Compound  Symmetry  Theory  ρ [g/cc]  Cohesive energy of the solid [eV atom⁻¹]
SrGe₄O₉  P321, No. 150  r2SCAN meta-GGA  4.87  5.14